Computed values

MgAl2Ge2 in P-3m1, #164; r²SCAN; net moment 0.00 μB per atom
Tb2Rh2Ge in C2/c; r²SCAN (remark: 4f moments left out); net moment 0.00 μB per atom
PbAl2O4 in Ama2; r²SCAN0; net moment 0.00 μB per atom
GdIr3B2 in P6/mmm, #191; r²SCAN (remark: the magnetic order is undecided); net moment 1.22 μB per atom
Ni3S2 in R32, #155; r²SCAN; net moment 0.00 μB per atom
ZrP2O6F2 in P-3m1, #164; HSE06+D3; net moment 0.00 μB per atom
Nd3GaO6 in Cmc21; r²SCANh (remark: 4f moments left out); net moment 0.00 μB per atom
HgZrS2 in R-3m, #166; r²SCAN+rVV10; net moment 0.00 μB per atom
Bi5Fe2O12 in P1; r²SCANh; net moment 0.05 μB per atom
Hf2Zr2AuC3 in P63/mmc, #194; r²SCAN; net moment 0.00 μB per atom
Cu2BeSnS4 in I-42m, #121; r²SCAN; net moment 0.00 μB per atom
YSCl in Pmmn, #59; r²SCAN+rVV10; net moment 0.00 μB per atom
Ag2HgSnSeS3 in Cm, #8; r²SCAN+rVV10; net moment 0.00 μB per atom
MoSi2-type Ti2Pd; r²SCAN+rVV10; net moment 0.00 μB per atom
Y5Mo2O12 in C2/m, #12; r²SCAN (remark: the magnetic order is undecided); net moment 0.05 μB per atom
La2TcFeSi2 in P-4m2, #115; r²SCAN (remark: the magnetic order is undecided); net moment 0.33 μB per atom
Zn3SeS2 in Imm2, #44; r²SCAN; net moment 0.00 μB per atom
rhombohedral Sb2Se3 in R-3m, #166; r²SCAN+D4; net moment 0.00 μB per atom
Ba2YF7 in C2/c, #15; r²SCAN0; net moment 0.00 μB per atom
Zn5Te4Se in P3m1, #156; r²SCAN+rVV10; net moment 0.00 μB per atom
Ti5VC5 in C2/m, #12; r²SCAN; net moment 0.00 μB per atom
Sc3Se in Pnma, #62; r²SCAN; net moment 0.00 μB per atom
MoOs2 in C2/m, #12; r²SCAN; net moment 0.00 μB per atom
MgHgSeS in P3m1, #156; r²SCAN+rVV10; net moment 0.00 μB per atom
Sc2IrGa8 in P4/mmm, #123; r²SCAN+rVV10; net moment 0.00 μB per atom
Hf2NiGa3 in Cm, #8; r²SCAN; net moment 0.00 μB per atom
TbCo4B in P6/mmm, #191; r²SCAN (remark: 4f moments left out; the magnetic order is undecided); net moment 0.74 μB per atom [measured: saturation moment per atom = 0.83 μB]
BaGaGe2As3 in Pnma, #62; r²SCAN+rVV10; net moment 0.00 μB per atom
MnPdO4 in I41md, #109; r²SCAN; net moment 0.00 μB per atom
Au2InGa2 in P63/mmc, #194; r²SCAN; net moment 0.00 μB per atom
Hg2CdTe2S in Imm2; r²SCAN+rVV10; net moment 0.00 μB per atom
Ba2Ag2HfSe5 in C2/m, #12; r²SCAN+rVV10; net moment 0.00 μB per atom